Computed values

We ran r²SCAN on r²SCAN+rVV10 geometries on an unsupported (001) nanosheet comprising 6 cationic layers of antipolar Pbca-HfO<sub>2</sub> (indexed on a 10.0 × 5.2 × 5.0 Å cell, bare, doped with 2 N for O and 1 O vacancy per 52 Å² cell, dopants in the second cation layer) (remark: the same calculation in r2SCAN+rVV10 missed its lab check; includes a move of the O vacancy to the surface; includes a rearrangement of a face with the dopants in the middle) and found that its segregation energy from the film's middle (negative if favorable) is -0.580 eV per N. When the ligand transfer F* + In(CH3)3 → CH3* + InF(CH3)2, which hands CH3 to a top Mg atom (originally bonded to 5 F) on MgF<sub>2</sub>(110) (A = 1.58 nm² per surface cell) is calculated with HSE06-D3(BJ)//r²SCAN+rVV10 (remark: not checked against measurements), the adsorption energy before reaction (negative if bound) is -1.17 eV. When the reaction of F⁻(aq) with the low-k SiOCH model cluster Si(OSiH<sub>3</sub>)(CH<sub>3</sub>)<sub>2</sub>-OSiH<sub>3</sub> that breaks the Si–O bond (plus 3 explicit H2O, etchant conc. 1 M, proceeding associatively) is calculated with r²SCAN-D4/SMD//B3LYP-D4 (remark: this method missed its lab check), the Gibbs energy of the reactant complex relative to the separated reactants (25 °C) is 36.4 kJ/mol, the Gibbs energy of the intermediate relative to the separated reactants (adduct, 25 °C) is 64.7 kJ/mol, the Gibbs energy of the second transition state relative to the separated reactants (Si-O breaks, 25 °C) is 78.7 kJ/mol and the Gibbs energy of the product complex relative to the separated reactants (25 °C) is 51.1 kJ/mol. We ran r2SCAN on Ti diffusion along the coincidence interface of Ru(0001) with O-terminated α-quartz SiO2(0001) (near-coincidence 13:4 cell, rotated through 13.9°, SiO<sub>2</sub> layer under -0.9% and -0.9% in-plane strain) (remark: this method missed its lab check; an idealized interface) and found that its energy of the substitutional Ti above the most stable state of Ti there is 0.89 eV. We ran r²SCAN molecular dynamics on the recoil ejection of O from the surface of pristine Al(110) after an uptake of 17.8 O atoms nm⁻² (momentum imparted along the outward normal to the topmost atom, O, held to the surface by 2 O-Al bonds, 0.90 nm² surface cell at 0 K) (remark: this method missed its lab check on differences between elements' cohesive energies; from the kinematics of one elastic head-on hit from behind, so not a sputtering threshold) and found that its minimum He ion energy to give the threshold recoil is 16.4 eV, its minimum Ne ion energy to give the threshold recoil is 10.6 eV, its minimum Ar ion energy to give the threshold recoil is 12.8 eV, its minimum Kr ion energy to give the threshold recoil is 19.5 eV, its minimum Xe ion energy to give the threshold recoil is 27.1 eV and its minimum electron energy to give the threshold recoil is 71.5 keV. When a Ga atom (bonded to 4 O at 1.83 to 1.86 Å) (the 3rd highest in coupling of 3 such) in amorphous In-Ga-O with In:Ga = 1:5 (quenched, defect-free, sample ID 3) is calculated with r2SCAN (remark: such values missed their lab check; a learned potential made the glass), the quadrupole coupling C_Q of ⁷¹Ga is 8.2 MHz and the field-gradient asymmetry η is 0.54. When the reaction Cu(Me-amd)* → Cu* + Me-amd* on Al-terminated θ-CuAl2(001) precovered with 16.4 H per nm² (1.46 nm² cell, Me-amd: N,N'-dimethylacetamidinate) is calculated with optB88-vdW//rev-vdW-DF2 (remark: the same calculation in rev-vdW-DF2 missed its lab check on clean surfaces' barriers; the saddle has no imaginary mode on a rigid slab; the surface itself rearranges; the layer rearranges into a higher form than its reference, and a lower one may exist; the search may have missed a lower arrangement of the layer; may include a further rebuilding of the surface; the clean surface was searched harder than the layer), the energy of the transition state less that on the clean surface, both relative to the gas is 0.19 eV. We ran HSE06 on r²SCAN geometries on an O atom (bonded to 4 In; 3.53 Å from the defect) (the higher in coupling of 2 such) at interstitial H (charge +1; as a hydroxyl; nearest metals In at 2.6 Å, In at 2.7 Å, In at 2.8 Å, In at 2.9 Å and In at 3.0 Å) in amorphous In-Zn oxide (In:Zn = 2:1) (remark: such values missed their lab check; a learned potential made the glass) and found that its quadrupole coupling C_Q of ¹⁷O is 2.94 MHz. We ran transition-state theory on HSE06//r²SCAN+rVV10 with r²SCAN+rVV10's prefactor on a single Cu adatom on monolayer WS<sub>2</sub> under 1.5% of biaxial tension (remark: the same calculation in r2SCAN+rVV10 missed its lab check on barriers; only a scale, as the barrier is under 3 kT) and found that its rate per path of hopping in the easiest direction (250 °C) is 2.3e+11 s⁻¹ and its rate per path of hopping in the easiest direction (400 °C) is 4.5e+11 s⁻¹. When an O atom (neighbours Ga at 1.85 Å (which has 4 O), Ga at 1.98 Å (5 O), In at 2.20 Å (6 O), Zn at 2.24 Å (5 O)) in amorphous InGaZnO_x (In/Ga/Zn molar ratio 1/4/1) (defect-free quenched configuration #3, spectral broadening 1 eV, measured ZnO peak used as the energy calibration standard) is calculated with r²SCAN with half a core hole (remark: such values missed their lab check; a learned potential made the glass), the onset of the O K-edge absorption (where the cross-section reaches 0.25 Mb) is 532.98 eV, the centroid of the O K-edge absorption (over 528 to 548 eV) is 538.86 eV, the peak energy of the O K-edge absorption (1st of 3 peaks) is 536.0 eV, the peak energy of the O K-edge absorption (2nd of 3 peaks) is 538.8 eV and the peak energy of the O K-edge absorption (3rd of 3 peaks) is 546.1 eV. We ran r2SCAN on an O atom (bonded to 3 In and 1 Zn; 3.82 Å from the defect) at an O vacancy (charge 0; the missing O was bonded to 1 In and 2 Ga; nearest metals Ga at 1.1 Å, Ga at 1.7 Å, In at 2.6 Å, In at 3.0 Å and Zn at 3.3 Å) in amorphous In-Ga-Zn oxide (In:Ga:Zn = 2:1:1) (remark: such values missed their lab check; a learned potential made the glass; the sign means little, as η is near 1) and found that its quadrupole coupling C_Q of ¹⁷O is -2.32 MHz and its field-gradient asymmetry η is 0.99. When the Y<sub>Al</sub>–Zr<sub>Al</sub> pair in wurtzite aluminium nitride (charge -1, spin 1, about Cs symmetry, nucleus: Al with 4 N at 1.83 to 1.90 Å, 3.2 Å from the atom with the most spin, mean of 2 alike) is calculated with r²SCAN on HSE06 geometries (remark: sensitive to the k-mesh), the net spin on the atom (in its Voronoi cell) is 0.013 electrons.